Task: estimate the r2SCAN+rVV10 result for Fm-3m Al(100) on P21/c ZrO2(111).
Answer: minimum distance across the interface d_min 1.81 Å and interface dipole 0.989 eV

Q: What does r2SCAN+rVV10 give for orthorhombic Zr3AlN(001)/orthorhombic Zn2SnO4(010) [spinel (110)]?
A: The minimum distance across the interface d_min is 2.00 Å and the interface dipole is -0.628 eV.

Q: What does r2SCAN+rVV10 give for Pa-3 PdSb2(110) on Pnnm In4Te3(010)?
A: The minimum distance across the interface d_min is 2.66 Å and the interface dipole is -0.0152 eV.

Task: estimate the r2SCAN+rVV10 result for Cmmm Ta5B6(010) on Cmcm TaB(010).
Answer: minimum distance across the interface d_min 1.85 Å